Computed values

According to revPBE, copper monotelluride (CuTe) [P63/mmc] has a DOS near EF (about ±0.4 eV) of 0.406 states/eV per atom.
According to SevenNet-0+D3(BJ) (machine-learned potential), Lu4Ti3O12 [R-3] has a min. optical phonon freq. at Γ (imag. as negative) of 26.13 cm^-1.